DFT results

- SrCuScSeS2 (Cmcm), electrons: r2SCAN with spin–orbit coupling (remark: The undoped crystal's own electrons and holes change the coefficient by 10 μV/K or more up to 10¹⁸ per cm³ at 900 K, and the second set's often at heavier doping and lower temperature too. Those values hang on the gap, and on giving electrons and holes the same relaxation time. r2SCAN usually makes a gap too narrow. HSE06 gives these bands a gap of 1.68 eV) thermopower S with 1e+18 carriers/cm³ at 600 K -601 μV K⁻¹, thermopower S with 1e+19 carriers/cm³ at 600 K -403 μV K⁻¹, thermopower S with 1e+20 carriers/cm³ at 600 K -215 μV K⁻¹, thermopower S with 1e+21 carriers/cm³ at 600 K -77 μV K⁻¹
- Sn2(PO4)Cl (Ama2), electrons: r2SCAN with spin–orbit coupling thermopower S with 1e+18 carriers/cm³ at 600 K -620 μV K⁻¹, thermopower S with 1e+19 carriers/cm³ at 600 K -422 μV K⁻¹, thermopower S with 1e+20 carriers/cm³ at 600 K -233 μV K⁻¹, thermopower S with 1e+21 carriers/cm³ at 600 K -84 μV K⁻¹
- LiSiBO4 (I-4), holes: HSE06 with spin–orbit coupling thermopower S with 1e+18 carriers/cm³ at 600 K 849 μV K⁻¹, thermopower S with 1e+19 carriers/cm³ at 600 K 651 μV K⁻¹, thermopower S with 1e+20 carriers/cm³ at 600 K 453 μV K⁻¹, thermopower S with 1e+21 carriers/cm³ at 600 K 259 μV K⁻¹
- lucabindiite (KAs4O6Cl), electron carriers: HSE06 with spin–orbit coupling thermopower S with 1e+18 carriers/cm³ at 600 K -678 μV K⁻¹, thermopower S with 1e+19 carriers/cm³ at 600 K -480 μV K⁻¹, thermopower S with 1e+20 carriers/cm³ at 600 K -288 μV K⁻¹, thermopower S with 1e+21 carriers/cm³ at 600 K -126 μV K⁻¹
- trigonal PbAs2O6 (P-31m, #162), electron carriers: r2SCAN with spin–orbit coupling thermopower S with 1e+18 carriers/cm³ at 600 K -458 μV K⁻¹, thermopower S with 1e+19 carriers/cm³ at 600 K -264 μV K⁻¹, thermopower S with 1e+20 carriers/cm³ at 600 K -101 μV K⁻¹
- rhombohedral Al7S10 (R32, #155), electron carriers: HSE06 with spin–orbit coupling thermopower S with 1e+18 carriers/cm³ at 600 K -643 μV K⁻¹, thermopower S with 1e+19 carriers/cm³ at 600 K -445 μV K⁻¹, thermopower S with 1e+20 carriers/cm³ at 600 K -248 μV K⁻¹, thermopower S with 1e+21 carriers/cm³ at 600 K -64 μV K⁻¹
- Sb3O4F (P21/c), electrons: r2SCAN with spin–orbit coupling thermopower S with 1e+18 carriers/cm³ at 600 K -663 μV K⁻¹, thermopower S with 1e+19 carriers/cm³ at 600 K -465 μV K⁻¹, thermopower S with 1e+20 carriers/cm³ at 600 K -268 μV K⁻¹, thermopower S with 1e+21 carriers/cm³ at 600 K -103 μV K⁻¹
- triclinic Ta2Mg2O7 (P-1, #2), electron carriers: r2SCAN with spin–orbit coupling thermopower S with 1e+18 carriers/cm³ at 600 K -737 μV K⁻¹, thermopower S with 1e+19 carriers/cm³ at 600 K -539 μV K⁻¹, thermopower S with 1e+20 carriers/cm³ at 600 K -343 μV K⁻¹, thermopower S with 1e+21 carriers/cm³ at 600 K -163 μV K⁻¹
- Ruddlesden-Popper Sr2SnO4 (I4/mmm), holes: r2SCAN with spin–orbit coupling thermopower S with 1e+18 carriers/cm³ at 600 K 726 μV K⁻¹, thermopower S with 1e+19 carriers/cm³ at 600 K 528 μV K⁻¹, thermopower S with 1e+20 carriers/cm³ at 600 K 330 μV K⁻¹, thermopower S with 1e+21 carriers/cm³ at 600 K 142 μV K⁻¹
- cubic Si3As4 (P-43m, #215), electron carriers: HSE06 with spin–orbit coupling thermopower S with 1e+18 carriers/cm³ at 600 K -546 μV K⁻¹, thermopower S with 1e+19 carriers/cm³ at 600 K -350 μV K⁻¹, thermopower S with 1e+20 carriers/cm³ at 600 K -170 μV K⁻¹, thermopower S with 1e+21 carriers/cm³ at 600 K -52 μV K⁻¹
- monoclinic N2H7GaF4 (C2/m, #12), p-type conduction: r2SCAN with spin–orbit coupling thermopower S with 1e+18 carriers/cm³ at 600 K 787 μV K⁻¹, thermopower S with 1e+19 carriers/cm³ at 600 K 588 μV K⁻¹, thermopower S with 1e+20 carriers/cm³ at 600 K 389 μV K⁻¹, thermopower S with 1e+21 carriers/cm³ at 600 K 186 μV K⁻¹
- tetragonal PdK2Cl4 (P4/mmm, #123), p-type conduction: r2SCAN with spin–orbit coupling thermopower S with 1e+18 carriers/cm³ at 600 K 778 μV K⁻¹, thermopower S with 1e+19 carriers/cm³ at 600 K 579 μV K⁻¹, thermopower S with 1e+20 carriers/cm³ at 600 K 381 μV K⁻¹, thermopower S with 1e+21 carriers/cm³ at 600 K 183 μV K⁻¹